{"compound": "wurtzite AlN", "space_group": "P63mc", "system": "Au on Al's site, charge +1, spin 3/2, about C3v symmetry, nucleus: Al with 4 N at 1.87 to 1.91 Å, 3.15 Å from the atom with the most spin, mean of 3 alike", "method": "r2SCAN on HSE06 geometries", "²⁷Al C_Q [MHz]": 5.01, "net unpaired spin inside the atomic Voronoi polyhedron [electrons]": 0.004}